Simulation summary

With r²SCAN, we obtain for tetragonal ScHf4NbSi4(310) surface (P4/m, tetragonal) a work function of 3.86 eV.